First-principles data

According to RPBE, Rh at the Σ11 symmetric tilt grain boundary of bcc Mo with boundary plane (332) and tilt axis [1-10] (one solute atom per 0.93 nm²) (remark: the same calculation in r2SCAN missed its lab check) has an energy change on moving the solute from a substitutional site in bulk Mo to the most stable segregation site of -1.45 eV.